Simulation summary

[MACE-MPA-0 (machine-learned potential)] Ba3GaPO7 [P63mc]: average volume per atom = 18.8 Å³ per atom
[DFT (PBEsol)] Cd2ZnSeTe2 [P3m1], -0.75% biaxial strain in the (0001) plane: a-axis length = 4.361 Å, lattice constant c = 10.86 Å, crystallographic density Dx = 5.798 g/cm³, avg. NN distance rNN = 2.634 Å, shortest Zn nearest-neighbour distance = 2.622 Å, maximum first-shell Zn–neighbour separation r_max = 2.651 Å
[optB88-vdW] Al1 In2 N6 Sc3 [P3m1], biaxially strained by -0.75% in the (0001) plane: calculated Eg^dir = 1.262 eV
[r2SCAN meta-GGA] La4 Lu1 O12 Sc3 [P-1], under +1.5% shear between [010] and [100]: calculated Eg = 4.36 eV
[PET-OMat-S (machine-learned potential)] YSc2GaN4 [P1]: bulk modulus = 141 GPa
[DFT (PBEsol)] cubic Laves phase CaNi2: N(E) within ~0.2 eV of EF = 0.875 states/eV per atom
[r2SCAN meta-GGA] S5 Ta2 [C2/m]: ΔEf = -0.82 eV atom⁻¹
[MACE-MPA-0 (machine-learned potential)] Ni2 Pt1 Ru5 [Pm], 6 GPa: average volume per atom = 13.1 Å³ per atom